Calculated properties

* a-InGaZnO₄ (low density, 5.24 g/cc), In atom (neighbours O at 2.05, 2.06, 2.17 and 2.24 Å; nearest metal Zn at 3.00 Å; 4.99 Å from the defect) at an O vacancy with one H 3.9 Å away (charge 0; as H on metal; the missing O was bonded to 1 In, 2 Ga and 1 Zn; the metals nearest to the vacant site are In at 2.0 Å, Zn at 2.3 Å, Zn at 2.4 Å, In at 2.6 Å and Zn at 3.5 Å): LAK on r2SCAN geometries (remark: not checked against measurements; a learned potential made the glass; it may ionize in a larger cell; the isotropic part lacks core polarization; this form is never the stable one in HSE06) ¹¹⁵In hyperfine tensor average (Axx + Ayy + Azz)/3 227 MHz, principal hyperfine parameter Aii of ¹¹⁵In (smallest in magnitude) 225 MHz, intermediate-magnitude principal value of the ¹¹⁵In hyperfine tensor 225 MHz, largest-magnitude eigenvalue of the In-115 hyperfine matrix 230 MHz
* layered hexagonal (held flat) Al0.75Sc0.25N with O on 6.25% of the anion sites and compensating vacancies on 2.08% of the cation sites, clamped to the wurtzite phase's (0001) plane at +2% biaxial strain, one quasi-random Al35Sc12N45O3 cell: DFT (LDA) (remark: not checked against measurements) unit-cell edge length a 3.267 Å, c 4.311 Å
* SiH₃N(CH₃)₂(a) → SiH₂N(CH₃)₂(a) + H(a) on Si-terminated CoSi₂(111) predosed to a coverage of 5.4 Co atoms/nm², simulation cell of 1.12 nm² in the surface plane: r2SCAN+rVV10//rev-vdW-DF2 (remark: the same calculation in rev-vdW-DF2 missed its lab check on clean surfaces' barriers; may include the slab's own magnetism; no saddle was found on the path; the top lies below the separated reactants or products) peak energy of the proposed reaction pathway with respect to the gaseous reactant -3.09 eV
* pristine Ru(0001) slab, band of the antisymmetric stretch of H bonded to B and Ru (mixed with the symmetric stretch of H bonded to B and Ru; the lower in wavenumber of 2 such; one mode per cell) at the reacting site after the step BH3 → BH2* + H*, lateral cell size 1.0 nm²: r2SCAN+rVV10 (remark: the product may have lower forms) relative weight of the specified vibration in the band 71 %
* α-alumina (R3̄c), substitutional Ga impurity at the Al site complexed with a substitutional Zn impurity at the Al site, charge -1, atom: Ga with 6 O at 1.87 to 2.11 Å, part of the defect: PBEsol ΔSCF on r2SCAN geometries (remark: such values missed their lab check, which had only other elements) Ga 2p XPS chemical shift vs. Ga on the Al site (q = 0) -0.50 eV
* elementary step Si₂H₆* → SiH₃SiH₂* + H* on Cl-covered Rh(211) with 5.6 preadsorbed Cl atoms per nm², simulation cell of 1.07 nm² in the surface plane: rev-vdW-DF2 (remark: not checked against measurements; an adsorbed state may be short-lived; only a state on top of the layer, and a chemisorbed one may have been missed; it may split as it lands; a bond is so stretched that an adsorbate may be little more than its pieces) ΔrE for separately adsorbed species -2.03 eV
* amorphous indium gallium zinc oxide with an atomic ratio of In:Ga:Zn = 10:1:1, O atom (neighbours In at 2.09 Å (which has 5 O), In at 2.22 Å (6 O), In at 2.24 Å (6 O), In at 2.25 Å (6 O)), pristine, quenched model 5: r2SCAN ΔSCF (remark: not checked against measurements; a learned potential made the glass) O 1s BE shift vs. mean O BE of the defect-free film 0.13 eV
* gaseous AlCl2(NMe3), name: dichloro(trimethylamine)aluminium: binary-encounter-Bethe (BEB) theory on G0W0 levels//ωB97X-D3(BJ) (remark: not checked against measurements) total ionization cross section at an incident electron energy of 8 eV 0.156 Å², total ionization cross section at an incident electron energy of 10 eV 0.586 Å², total ionization cross section at an incident electron energy of 12 eV 1.33 Å², total ionization cross section at an incident electron energy of 15 eV 3.82 Å², total ionization cross section at an incident electron energy of 20 eV 8.67 Å², total ionization cross section at an incident electron energy of 30 eV 15.4 Å²
* zinc telluride, H interstitial complexed with a H interstitial, charge 0, nearly D2d symmetry, local vibrational mode: the highest of 4, mainly a stretch of H-H: PBEsol at r2SCAN's lattice harmonic vibrational frequency (64-site supercell, single k-point) 3933 cm^-1
* an Al vacancy near the interface of SiO2 on the polar faces of Al0.25Ga0.75N, 5.9 Å into the Al0.25Ga0.75N from interface 1, the metal face, (0001), of Al0.25Ga0.75N against SiO2, at a site bonded to 4 N: DFT-HSE06 (remark: one site in one model; a metastable level; the defect moves or rebonds away from this site; not converged with the cell's size; an unsure charge correction; this method missed its lab check) Fermi level position above the Al₀.₂₅Ga₀.₇₅N VBM where the stable charge state changes between +3 and +2 1.12 eV, depth of the (+3/+2) level below the Al₀.₂₅Ga₀.₇₅N conduction band minimum 2.60 eV, thermodynamic charge-state transition energy (+3/+2) measured from the valence band top of amorphous SiO₂ 2.02 eV, energy from the +3/+2 transition level up to the amorphous SiO₂ CBM 5.46 eV
* fluorinated wurtzite-phase ZnO(101̄0) carrying 11.9 F/nm², O atom (bonded to H and C, and to Zn of the surface; donating an H bond to O) of intact adsorbed EtOH, adsorbate coverage of 0.75 per nm²: PBEsol ΔSCF on r2SCAN+rVV10 geometries (remark: not checked against measurements; the surface is metastable, as it has a lower form) O 1s XPS binding-energy shift relative to O bonded to H and C in gaseous ethanol -0.11 eV
* amorphous In-Ga-Zn oxide (In:Ga:Zn = 1:4:1), O atom (bonded to 1 In and 3 Ga; 3.72 Å from the defect) at interstitial H (charge -1; as a hydroxyl; nearest metals Ga at 2.5 Å, Ga at 2.5 Å, Ga at 2.7 Å, Ga at 2.9 Å and Zn at 2.9 Å): DFT-r2SCAN (remark: not checked against measurements; a learned potential made the glass; metals trap two of the electrons, and in HSE06 such forms are almost never as stable as charge +1; includes a lasting rearrangement of the glass; without the cell's charged background, about 0.2 eV higher per unit of positive charge; with the core hole its sign may differ) initial-state contribution to the O 1s binding energy shift from the average over O atoms in the defect-free film -0.13 eV, initial-state O 1s core-level shift (CLS) from the same atom's binding energy in the pristine structure 0.10 eV
* tetragonal zirconium silicate (I4₁/amd), substitutional Ru impurity at the Zr site: DFT-HSE06 nearest-neighbour distance dNN of Ru (neighbour: O), charge +2 1.94 Å, off-centre displacement of the Ru atom at charge +2 0.15 Å, nearest-neighbour distance dNN of Ru (neighbour: O), charge +1 1.96 Å, off-centre displacement of the Ru atom at charge +1 0.32 Å, nearest-neighbour distance dNN of Ru (neighbour: O), charge 0 1.98 Å, off-centre displacement of the Ru atom at charge 0 0.38 Å
* zinc-blende Si₀.₅Ge₀.₅ (F4̄3m), substitutional Sb impurity at the Si site complexed with a Si vacancy, ordered alloy, total magnetic moment 0 μB for q = +1 and 1 μB for q = 0: DFT-HSE06 (remark: the same atoms are lower as another defect; the spin is unsure; such values missed their lab check) Franck–Condon relaxation energy in charge state +1 after a vertical transition from charge state 0 0.11 eV, Huang–Rhys factor S for relaxation in charge state +1 from the geometry of charge state 0 9.4, effective phonon energy ħΩ in charge state +1, along the +1/0 configuration coordinate 12 meV, Franck–Condon relaxation energy in charge state 0 after a vertical transition from charge state +1 0.13 eV, Huang–Rhys factor S for relaxation in charge state 0 from the geometry of charge state +1 10, effective phonon energy ħΩ in charge state 0, along the +1/0 configuration coordinate 12 meV
* a-Si₃N₄ with F and NH after structural rearrangement, one impact of a neutral 25 eV Ne atom, 0° incidence, line of flight 1.77 Å from H located 0.7 Å above the top and 1.30 Å from N located at the top, surface temperature 0 K, depths relative to the host's highest atom, below positive: r2SCAN molecular dynamics (remark: one trajectory, not a mean; a learned potential made the glass) increase in potential energy at t = 26.5 fs 12.62 eV, increase in potential energy at t = 36.4 fs 11.11 eV, increase in potential energy at t = 53.6 fs 12.51 eV, increase in potential energy at t = 70.6 fs 10.38 eV, increase in potential energy at t = 88.8 fs 9.02 eV, increase in potential energy at t = 106.4 fs 9.77 eV
* rutile tin dioxide (P4₂/mnm), substitutional Os impurity at the Sn site, charge +1, spin 3/2, about D2h symmetry, nucleus: Os with 6 O at 1.96 to 1.98 Å, part of the defect and with the most spin: PBEsol on HSE06 geometries Voronoi spin population of the atom 1.877 electrons
* W adatom at a close-packed Ir(100) step: transition-state theory on RPBE with r2SCAN+rVV10's prefactor (remark: the same calculation in r2SCAN+rVV10 missed its lab check on barriers; the adatom is metastable, as it's lower once it enters or rearranges the surface) k_hop,down per path (T = 25 °C) 7.1e-21 s⁻¹, k_hop,down per path (T = 100 °C) 2.5e-14 s⁻¹, k_hop,down per path (T = 250 °C) 7.2e-07 s⁻¹, k_hop,down per path (T = 400 °C) 0.0099 s⁻¹
* hydrogen-terminated Si(001)-2×1 surface with SB steps in the non-rebonded configuration, reaction SnH4(g) + H* → SnH3* + H2(g) (exchange with a surface group; the molecule's Sn atom gives one of its own H atoms to the leaving group, and takes the surface's) at a surface Si atom at a step's edge, 4.73 nm² slab cell: r2SCAN+rVV10 (remark: not checked against measurements) forward reaction barrier from the adsorbed state 2.00 eV, TS energy vs. separated reactants 1.78 eV, barrier for the back reaction of the adsorbed products 2.15 eV, overall reaction barrier, maximum energy rise from any state to a subsequent state, including product desorption 2.00 eV
* gaseous Ir(hfac), name: (hexafluoroacetylacetonato)iridium: G0W0@ωB97X-D3(BJ)//ωB97X-D3(BJ) (remark: not checked against measurements) ionization energy of occupied level 25, counted from the highest, degenerate levels grouped 38.4 eV
* amorphous In-Ga-Zn oxide (In:Ga:Zn = 1:1:2), Zn atom (neighbours O at 1.86, 1.86 and 1.87 Å; nearest metal Zn at 2.93 Å; 2.38 Å from the defect) at an O vacancy (charge +2; the missing O was bonded to 1 Ga and 2 Zn; nearest metals Zn at 2.4 Å, Zn at 2.5 Å, Ga at 3.0 Å, Zn at 3.1 Å and Ga at 3.3 Å): HSE06 on r2SCAN geometries (remark: such values missed their lab check; a learned potential made the glass) ⁶⁷Zn quadrupolar coupling constant C_Q 61.9 MHz, η (EFG) 0.07
* α-cristobalite SiO₂(101) slab terminated by 4.9 single Si–OH groups per nm² of surface, etch step (*O)SiF(CH3)2 + HCl(g) → *OH + SiClF(CH3)2(g) (HCl breaking the last Si-O back bond), periodic slab with a lateral area of 1.63 nm²: transition-state theory on r2SCAN+rVV10 (remark: this method missed its lab check on barriers) log10(r/s⁻¹) for barrier crossing per vacant site from the gas at 1 Torr and 25 °C -12.8, log10(r/s⁻¹) for barrier crossing per vacant site from the gas at 1 Torr and 250 °C -6.2, log10(r/s⁻¹) for barrier crossing per vacant site from the gas at 1 Torr and 600 °C -2.6, log₁₀ of the surface reaction rate constant k (s⁻¹) from the adsorbed state at 25 °C -9.3, log₁₀ of the surface reaction rate constant k (s⁻¹) from the adsorbed state at 250 °C -0.1, log₁₀ of the surface reaction rate constant k (s⁻¹) from the adsorbed state at 600 °C 4.7
* CH3 adsorbed on Si-terminated tetragonal MoSi2(112) precovered with 12.1 O per nm², 1.24 nm² cell: RPBE//rev-vdW-DF2 (remark: the same calculation in rev-vdW-DF2 missed its lab check on clean surfaces; the surface itself rearranges; the layer rearranges into a higher form than its reference, and a lower one may exist; the layer has a lower arrangement that the search missed; may include a further rebuilding of the surface) surface binding energy of the adsorbate, Eb (negative if bound) -2.76 eV, shift in adsorption energy vs. the clean surface (positive if weaker) -0.27 eV
* SiGe (F-43m) with Se on 1.56% of the Si sites (3.7×10²⁰ cm⁻³), ordered alloy, periodic array of neutral dopants, at the undoped r2SCAN lattice, site symmetry -43m, no spin-orbit coupling: HSE06 on r2SCAN geometries (remark: not checked against measurements; its carriers are neither clearly free nor bound) calculated average position of the impurity-derived gap band with respect to the valence band top 0.81 eV, calculated minimum energy E_min of the impurity-derived gap states (vs. VBM) 0.45 eV, calculated energy above the VBM of the top of the impurity band in the bandgap 0.94 eV, fractional occupancy f of the in-gap impurity band 98 %, in-gap IB weight on Se 11 %, in-gap IB weight on the NN atoms of Se 40 %
* cubic gallium nitride (F4̄3m), tensile axis ∥ [100], all other σij = 0: DFT-r2SCAN lateral strain normal to both the tensile axis and [010] at 1% elongation -0.3 %, lateral strain normal to both the tensile axis and [010] at 2.5% elongation -0.8 %, lateral strain normal to both the tensile axis and [010] at 5% elongation -1.6 %, lateral strain normal to both the tensile axis and [010] at 7.5% elongation -2.3 %, lateral strain normal to both the tensile axis and [010] at 10% elongation -3.0 %, lateral strain normal to both the tensile axis and [010] at 12.5% elongation -3.5 %